Simulation summary

[r²SCAN50] K2LiScI3Br3 in Cm (remark: doubtful: it includes the strain energy of another functional's geometry): mixing energy relative to K2LiScBr6 and K2LiScI6 in the I4/m structure = 1.821 meV atom⁻¹